Simulation summary

When PtNiMg$_2$ (space group Fm$\bar{3}$m) is calculated with r2SCAN, the Re(ε) at 633 nm is -12 and the absorptive part ε$_2$ of the complex permittivity for 633 nm light is 16.
We ran r2SCAN on Ga$_2$RhMg$_3$ (space group Immm) and found that its Re(ε) at 633 nm is -6.7 and its absorptive part ε$_2$ of the complex permittivity for 633 nm light is 11.